Calculated properties

orthorhombic SrNi₅P₂ [Immm, orthorhombic] | r2SCAN | ħω_p 3.05 eV | root mean square (RMS) electron velocity on the Fermi surface 2.71 ×10⁵ m/s | λ × ρ0 16.4 ×10⁻¹⁶ Ω m² | smallest principal plasma frequency 2.65 eV | largest principal plasma frequency 3.44 eV | ρλ along the most favorable axis 12.6 ×10⁻¹⁶ Ω m²
ZrNiPt2 [I4/mmm] | r2SCAN | ħω_p 4.12 eV | root mean square (RMS) electron velocity on the Fermi surface 4.69 ×10⁵ m/s | λ × ρ0 15.2 ×10⁻¹⁶ Ω m² | smallest principal plasma frequency 4.11 eV | largest principal plasma frequency 4.12 eV | ρλ along the most favorable axis 15.0 ×10⁻¹⁶ Ω m²
hexagonal SrZnGe [P6₃/mmc, hexagonal] | r2SCAN | ħω_p 2.19 eV | root mean square (RMS) electron velocity on the Fermi surface 4.51 ×10⁵ m/s | λ × ρ0 50.8 ×10⁻¹⁶ Ω m² | smallest principal plasma frequency 1.50 eV | largest principal plasma frequency 2.46 eV | ρλ along the most favorable axis 42.9 ×10⁻¹⁶ Ω m²
tetragonal BaAg₂GaSn [P4/nmm, tetragonal] | r2SCAN | ħω_p 4.39 eV | root mean square (RMS) electron velocity on the Fermi surface 5.74 ×10⁵ m/s | λ × ρ0 18.1 ×10⁻¹⁶ Ω m² | smallest principal plasma frequency 1.60 eV | largest principal plasma frequency 5.25 eV | ρλ along the most favorable axis 12.9 ×10⁻¹⁶ Ω m²
tetragonal MgCo₂Al [P4/mmm, tetragonal] | r2SCAN | ħω_p 3.73 eV | root mean square (RMS) electron velocity on the Fermi surface 3.93 ×10⁵ m/s | λ × ρ0 15.4 ×10⁻¹⁶ Ω m² | smallest principal plasma frequency 3.47 eV | largest principal plasma frequency 3.85 eV | ρλ along the most favorable axis 14.0 ×10⁻¹⁶ Ω m²
rhombohedral Bi₂AsSe [R-3m, rhombohedral] | r2SCAN+rVV10 | ħω_p 7.12 eV | root mean square (RMS) electron velocity on the Fermi surface 10.7 ×10⁵ m/s | λ × ρ0 11.2 ×10⁻¹⁶ Ω m² | smallest principal plasma frequency 6.17 eV | largest principal plasma frequency 8.70 eV | ρλ along the most favorable axis 7.95 ×10⁻¹⁶ Ω m²
LaYSb [P4/nmm] | r2SCAN+rVV10 | ħω_p 2.60 eV | root mean square (RMS) electron velocity on the Fermi surface 3.30 ×10⁵ m/s | λ × ρ0 26.8 ×10⁻¹⁶ Ω m² | smallest principal plasma frequency 1.52 eV | largest principal plasma frequency 3.00 eV | ρλ along the most favorable axis 20.1 ×10⁻¹⁶ Ω m²
Y2Rh2In3 [C2/m] | r2SCAN | ħω_p 3.87 eV | root mean square (RMS) electron velocity on the Fermi surface 5.23 ×10⁵ m/s | λ × ρ0 18.4 ×10⁻¹⁶ Ω m² | smallest principal plasma frequency 3.38 eV | largest principal plasma frequency 4.17 eV | ρλ along the most favorable axis 15.4 ×10⁻¹⁶ Ω m²
orthorhombic MgGaSnS₄ [Imma, orthorhombic] | r2SCAN | ħω_p 2.92 eV | root mean square (RMS) electron velocity on the Fermi surface 5.39 ×10⁵ m/s | λ × ρ0 32.1 ×10⁻¹⁶ Ω m² | smallest principal plasma frequency 2.29 eV | largest principal plasma frequency 3.52 eV | ρλ along the most favorable axis 23.1 ×10⁻¹⁶ Ω m²
monoclinic Co₃S₄ (tricobalt tetrasulfide) [C2/m, monoclinic] | r2SCAN | ħω_p 1.31 eV | root mean square (RMS) electron velocity on the Fermi surface 1.98 ×10⁵ m/s | λ × ρ0 62.6 ×10⁻¹⁶ Ω m² | smallest principal plasma frequency 0.90 eV | largest principal plasma frequency 1.80 eV | ρλ along the most favorable axis 36.7 ×10⁻¹⁶ Ω m²
orthorhombic ScMgSn [Pnma, orthorhombic] | r2SCAN | ħω_p 2.75 eV | root mean square (RMS) electron velocity on the Fermi surface 3.38 ×10⁵ m/s | λ × ρ0 23.3 ×10⁻¹⁶ Ω m² | smallest principal plasma frequency 2.21 eV | largest principal plasma frequency 3.01 eV | ρλ along the most favorable axis 20.6 ×10⁻¹⁶ Ω m²
V5Ru6In [Immm] | r2SCAN | ħω_p 3.04 eV | root mean square (RMS) electron velocity on the Fermi surface 2.41 ×10⁵ m/s | λ × ρ0 14.2 ×10⁻¹⁶ Ω m² | smallest principal plasma frequency 2.57 eV | largest principal plasma frequency 3.40 eV | ρλ along the most favorable axis 11.2 ×10⁻¹⁶ Ω m²
Ga [C2/m] | r2SCAN | ħω_p 10.72 eV | root mean square (RMS) electron velocity on the Fermi surface 15.6 ×10⁵ m/s | λ × ρ0 6.96 ×10⁻¹⁶ Ω m² | smallest principal plasma frequency 10.07 eV | largest principal plasma frequency 11.89 eV | ρλ along the most favorable axis 5.89 ×10⁻¹⁶ Ω m²
hexagonal Ti₃Co₂In₃ [P-62m, hexagonal] | r2SCAN | ħω_p 2.69 eV | root mean square (RMS) electron velocity on the Fermi surface 2.92 ×10⁵ m/s | λ × ρ0 21.9 ×10⁻¹⁶ Ω m² | smallest principal plasma frequency 1.97 eV | largest principal plasma frequency 3.73 eV | ρλ along the most favorable axis 12.2 ×10⁻¹⁶ Ω m²
SrAuIn4 [Pmma] | r2SCAN | ħω_p 4.69 eV | root mean square (RMS) electron velocity on the Fermi surface 7.26 ×10⁵ m/s | λ × ρ0 17.0 ×10⁻¹⁶ Ω m² | smallest principal plasma frequency 4.37 eV | largest principal plasma frequency 4.92 eV | ρλ along the most favorable axis 15.9 ×10⁻¹⁶ Ω m²
tetragonal YZr₂Ti₂ [P4/mbm, tetragonal] | r2SCAN | ħω_p 3.07 eV | root mean square (RMS) electron velocity on the Fermi surface 2.88 ×10⁵ m/s | λ × ρ0 15.7 ×10⁻¹⁶ Ω m² | smallest principal plasma frequency 1.77 eV | largest principal plasma frequency 4.70 eV | ρλ along the most favorable axis 6.91 ×10⁻¹⁶ Ω m²